First-principles data

- AlSbO4 (space group Cmmm): r2SCAN mean linear thermal expansion at 300 K in the full quasi-harmonic approximation by r2SCAN 4.6 10⁻⁶/K, share of the positive part of the expansion at 300 K that modes with a negative Grüneisen parameter cancel, by r2SCAN 1 %, ratio of the lattice thermal conductivity to the linear expansion at 300 K in r2SCAN 9.72 MW/m
- Cr3C2N (space group P-62m), (22-41) facet, spin-unpolarized: r2SCAN surface energy 3.46 J/m²
- AlInCu2Se3S (space group P1): r2SCAN theoretical band gap 0.80 eV
- Cu2SiTe2Se (space group Cmc2_1): r2SCAN theoretical least direct gap 0.64 eV
- GaInAsP (space group Pmm2): r2SCAN energy of formation -0.40 eV per atom
- Ge2Se3 (space group Cmcm): r2SCAN with independent particles and HSE06's gap spread of the onset of absorption between polarisations 0.40 eV, electronic permittivity by independent particles 7.10, limiting solar efficiency of a film 500 nm thick 18.6 %, absorption coefficient at 589 nm 3.69 per μm
- KCu2ScB2S6 (space group P-3): HSE06 electronic permittivity 4.59, lowest optical vibration at Γ 53 cm⁻¹, highest vibration at Γ, with the longitudinal shift 886 cm⁻¹
- Ga8Ge2O15 (space group C2/m), (100) facet: r2SCAN work function 3.56 eV